DFT results

LiZn(CO3)(OH) [Pmn21] | r2SCAN | mean onsite force constant of the lithium atoms: 75 N/m | mean onsite force constant of the zinc atoms: 188 N/m | mean onsite force constant of the hydrogen atoms: 260 N/m | mean onsite force constant of the carbon atoms: 910 N/m | mean onsite force constant of the oxygen atoms: 402 N/m
samarium hydroxide sulfate [P21/c, No. 14] | HSE06 | electronic contribution to the dielectric constant: 2.95 | optical index n: 1.72 | birefringence: 0.016 | optical reflectivity at photon energies below Eg: 0.070 | high-frequency polarizability α∞: 8.38 Å³ per formula unit
P2TeSe6 [R3, No. 146] | r²SCAN+rVV10 and r²SCAN | elastic tensor component C11: 55.8 GPa | elastic tensor component C12: 20.4 GPa | elastic tensor component C13: 5.8 GPa | elastic tensor component C33: 25.5 GPa | elastic tensor component C44: 7.8 GPa | elastic tensor component C14: -0.5 GPa
TiW [Amm2] | r2SCAN (remark: without LO-TO splitting) | top zone-centre optical mode: 290 cm^-1
strontium orthosilicate [Fddd, No. 70], hole carriers | r²SCAN + spin-orbit coupling | thermopower at 900 K for a doping level of 1e+18 cm⁻³: 812 uV/K | thermopower at 900 K for a doping level of 1e+19 cm⁻³: 613 uV/K | thermopower at 900 K for a doping level of 1e+20 cm⁻³: 415 uV/K | thermopower at 900 K for a doping level of 1e+21 cm⁻³: 218 uV/K
ZnGeAsP [R3m, No. 160] | r2SCAN | Zn-projected mean phonon frequency: 152 cm^-1 | Ge-projected mean phonon frequency: 185 cm^-1 | As-projected mean phonon frequency: 171 cm^-1 | P-projected mean phonon frequency: 309 cm^-1
In4Se3S [P63mc] | r²SCAN+rVV10 and r²SCAN (remark: signs depend on the cell's orientation) | piezoelectric modulus e15: -0.01 C m⁻² | piezoelectric modulus e31: 0.00 C m⁻² | piezoelectric modulus e33: -0.01 C m⁻²
ordered Hf0.5Zr0.5O2 [Cmmm, No. 65], hole carriers | r²SCAN + spin-orbit coupling | thermopower at 300 K for a doping level of 1e+18 cm⁻³: 582 uV/K | thermopower at 300 K for a doping level of 1e+19 cm⁻³: 384 uV/K | thermopower at 300 K for a doping level of 1e+20 cm⁻³: 195 uV/K | thermopower at 300 K for a doping level of 1e+21 cm⁻³: 58 uV/K